Calculated properties

Cl substituting for Si at the coincidence interface of B20 CoSi(001) with TiN(001), area per solute 0.77 nm², supercell with 4:9 surface cells, rotation angle 0°, in-plane strains in TiN of -2.4% and -2.4% by r2SCAN meta-GGA (remark: not checked against measurements; an idealized interface, with no sites tried inside the TiN; r2SCAN probably overstates its magnetism; the host has moments that may be an artifact; the interface was relaxed in a higher electronic state) → FS segregation energy on the TiN side of the fracture with respect to substitutional solute in bulk CoSi (negative favors segregation) -5.23 eV